Calculated properties

[r2SCAN meta-GGA] KMgCl3 (Pm-3m): bulk modulus B = 36 GPa
[MACE-MPA-0 (machine-learned potential)] MnFeCo3Pt3 (P4mm): bulk modulus B = 204 GPa